First-principles data

LDA gives InTaScC (P-6m2, #187) a density of states within about 0.4 eV of the Fermi level of 0.379 states/eV per atom. PBE gives LaB12Pb (P4/mmm, #123) (ε_biax = -1% in the (001) plane) a density of states within about 0.4 eV of the Fermi level of 0.079 states/eV per atom. r2SCAN predicts that InGaTeSe (P2/m) (+1.6% uniaxial strain along [001], other dimensions held) has a density of states within about 0.4 eV of the Fermi level of 0.344 states/eV per atom, an energy relative to the unstrained cell of 1.142 meV/atom and a uniaxial stress, positive in tension of 0.902 GPa. PBE gives molybdenum ditelluride (MoTe2) (Pa-3, #205) a density of states within about 0.4 eV of the Fermi level of 0.556 states/eV per atom, a spin polarisation near the Fermi level of -58.59 %, a shear modulus (Hill average) of 40.18 GPa, a Young's modulus (Hill average) of 103.7 GPa, an elastic constant C11 of 156.7 GPa and an elastic constant C12 of 45.01 GPa. GFN1-xTB (tight binding) predicts that SnMo2TiSe8 (C2/m, #12) (uniaxial [001] strain of -3%, laterally clamped) (remark: doubtful: it relaxed to a cell whose proportions differ from the given one's by over 8%) has a density of states within about 0.4 eV of the Fermi level of 0.833 states/eV per atom, an energy relative to the unstrained cell of 3.207 meV/atom and a uniaxial stress, positive in tension of -1.785 GPa. LDA+U predicts that TaMo2TiSe8 (Pmm2, #25) (in the unit cell of TiMo2TaS8) has a density of states within about 0.4 eV of the Fermi level of 0.459 states/eV per atom. rev-vdW-DF2 predicts that Ag5Cu2Al5 (P3m1) (+3% shear strain between [1-100] and [11-20]) (remark: doubtful) has a density of states within about 0.4 eV of the Fermi level of 0.337 states/eV per atom and an energy relative to the unstrained cell of 0.124 meV/atom. PBEsol gives Ti3Hf4N7 (R-3m, #166) a density of states within about 0.4 eV of the Fermi level of 0.345 states/eV per atom. LDA gives AlB2As3 (P-3m1, #164) (at 4.5 gigapascals) a density of states within about 0.4 eV of the Fermi level of 0.335 states/eV per atom. vdW-DF-cx gives TiRuPt2Si8 (P2/m) (at 4 GPa) a density of states within about 0.4 eV of the Fermi level of 0.382 states/eV per atom. PBEsol predicts that Pd2Co7Sn3 (P3m1) has a density of states within about 0.4 eV of the Fermi level of 1.204 states/eV per atom, a spin polarisation near the Fermi level of -62.41 % and a largest spin moment on one atom of 1.661 μB. r2SCAN predicts that Mo4Ti8CN3 (P-3m1, #164) (at 8 gigapascals) has a density of states within about 0.4 eV of the Fermi level of 0.798 states/eV per atom. PBEsol gives FeNi4CuS8 (F-43m, #216) a density of states within about 0.4 eV of the Fermi level of 0.581 states/eV per atom. r2SCAN gives Si6C5Ge (Cm, #8) (uniaxially strained by +1.6% along [001]) a density of states within about 0.4 eV of the Fermi level of 0.083 states/eV per atom. PBE predicts that Zr3Ta5C8 (R-3m) (+1.6% uniaxial strain along [0001], other dimensions held) has a density of states within about 0.4 eV of the Fermi level of 0.284 states/eV per atom. PBE gives TiZrGe2Si2 (P2, #3) a density of states within about 0.4 eV of the Fermi level of 0.377 states/eV per atom. PBE gives magnetite (Fe3O4) (Fd-3m) a density of states within about 0.4 eV of the Fermi level of 0.488 states/eV per atom and a largest spin moment on one atom of 3.512 μB. When it is measured, the ordered moment is 3.7 μB (powder, for Fe, 298 K, B (octahedral) site, room temperature uncertain). PBE predicts that LuCu4Al8 (I4/mmm) (-0.5% biaxial strain in the (001) plane) has a density of states within about 0.4 eV of the Fermi level of 0.272 states/eV per atom, an energy relative to the unstrained cell of 0.608 meV/atom and a mean in-plane stress, positive in tension of -1.110 GPa. r2SCAN predicts that Ag2RbCsF6 (I422, #97) has a density of states within about 0.4 eV of the Fermi level of 0.257 states/eV per atom. r²SCAN+D3(BJ) gives Ga6Se2Te7 (C2/m, #12) a density of states within about 0.4 eV of the Fermi level of 0.332 states/eV per atom. MS2 gives Ru3Sr2BaO9 (Cmmm, #65) a density of states within about 0.4 eV of the Fermi level of 0.307 states/eV per atom, a spin polarisation near the Fermi level of -54.01 % and a largest spin moment on one atom of 1.344 μB. LDA gives ordered PdSe1.5S0.5 (P21, #4) (remark: doubtful) a density of states within about 0.4 eV of the Fermi level of 0.242 states/eV per atom. PBE+D3(BJ) gives Sn4S3Se5 (P3m1) (on the lattice of Mo4S3Se5) a density of states within about 0.4 eV of the Fermi level of 0.601 states/eV per atom. r2SCAN predicts that Si7C3Ge4 (Imm2, #44) has a density of states within about 0.4 eV of the Fermi level of 0.085 states/eV per atom.